Computed values

| formula | case | theory | remark | result |
|---|---|---|---|---|
| Sr adatom on free-standing single-layer 1T-PtSe2 with a V_Pt monovacancy | where it lands from above | r2SCAN+rVV10 | the atom pulls one of the sheet's from its place | QB(Sr) 1.50 e; atomic moment of strontium by Hirshfeld analysis 0.00 μB; net magnetic moment (spin) 0.0 μB; shortest Sr–Se interatomic distance 2.87 Å |
| one Sr atom on free-standing monolayer 1T-TiS2 with one S vacancy in the upper face | where it lands from below | r2SCAN+rVV10 | - | QB(Sr) 1.57 e; shortest Sr–S interatomic distance 2.73 Å |
| 1T-PtS2 monolayer, free-standing, with adjacent upper-face and lower-face S vacancies at minimum separation and one Sr atom | where it lands | r2SCAN+rVV10 | - | QB(Sr) 1.55 e; atomic moment of strontium by Hirshfeld analysis 0.00 μB; net magnetic moment (spin) 0.0 μB; shortest Sr–S interatomic distance 2.83 Å; shortest Sr–Pt interatomic distance 2.90 Å |